DFT results

Au2P3 in C2/m, no. 12, As-for-P substitution (As_{P}) (3-fold site), with 8.33% arsenic; DFT-HSE06; theoretical HOMO-LUMO gap: 0.153 eV
ordered Sn0.25Ge0.75 in Pmn21, no. 31, neutral Sn interstitial (Sn_{i}), supercell of 32 atoms; HSE03; theoretical HOMO-LUMO gap: 0.000 eV
In6P3As2Sb in P1, no. 1, neutral antisite P on the As sublattice (P_{As}) (site 2 of 2), supercell of 24 atoms; DFT (LDA); theoretical HOMO-LUMO gap: 0.000 eV
Hf3ZrSe8 in C2/m, neutral Hf vacancy (site 2 of 2), 24-atom cell; HSEsol (remark: doubtful: the step to a band edge, which was taken from another method's bands, may not hold here); theoretical HOMO-LUMO gap: 0.000 eV
ordered W0.5Mo0.5Se2 in P-6m2, no. 187, Sb-for-Mo substitution (Sb_{Mo}), doped at 1 in 4, biaxially strained by -1.6% in the (0001) plane; DFT-PBE; theoretical HOMO-LUMO gap: 0.000 eV
MoSeTe in Pmma, In substituting for Mo (next to 2 Se and 4 Te), 1 in 8; PBE0; theoretical HOMO-LUMO gap: 0.000 eV; M_tot per cell: 1 μ_B; largest single-site spin moment (m_max): 0.294 μ_B
ordered Si0.5Ge0.5 in P-3m1, no. 164, neutral antisite Si on the Ge sublattice (Si_{Ge}), supercell of 36 atoms; DFT (LDA); theoretical HOMO-LUMO gap: 0.000 eV; theoretical largest Eg near the Fermi energy: 0.234 eV; vs measured: Si0.5Ge0.5 (alloy, amorphous): optical gap 1.43 eV (film, hydrogenated a-Si,Ge:H, about 50 at.% Ge, magnetron sputtered, Tauc plot)
ordered W0.75Mo0.25S0.5Se1.5 in P3m1, no. 156, I-for-S substitution (I_{S}) (next to 3 Mo), substituted fraction x = 1/6; DFT-PBE; theoretical HOMO-LUMO gap: 0.000 eV
4H-Ge; TPSS; theoretical HOMO-LUMO gap: 0.000 eV
InGa2As3 in Imm2, no. 44, Si-for-As substitution (Si_{As}) (next to 3 Ga and 1 In), substituted fraction x = 1/15; DFT-PBEsol; theoretical HOMO-LUMO gap: 0.000 eV
BaAgBi in P63/mmc, neutral Ag vacancy, 24-atom cell; DFT-PBEsol; theoretical HOMO-LUMO gap: 0.000 eV
ordered Sb2S0.5SeTe1.5, Br-for-Se substitution (Br_{Se}) (6-fold site) in a sheet, substituted fraction x = 1/4; DFT (LDA); theoretical HOMO-LUMO gap: 0.000 eV
SrCa2MgPb2 in Pmn21; HSEsol; theoretical HOMO-LUMO gap: 0.062 eV
Cd2SeTe in P-4m2, As substituting for Se, 1 in 8; B3LYP; theoretical HOMO-LUMO gap: 0.580 eV; M_tot per cell: 1 μ_B; largest single-site spin moment (m_max): 0.195 μ_B
1T-HfSe2 in P-3m1, no. 164, Sb-for-Se substitution (Sb_{Se}), substituted fraction x = 1/18; DFT-r2SCAN; theoretical HOMO-LUMO gap: 0.000 eV
In3Ga3P2As4 in Pm, no. 6; vdW-DF-C09; theoretical HOMO-LUMO gap: 0.142 eV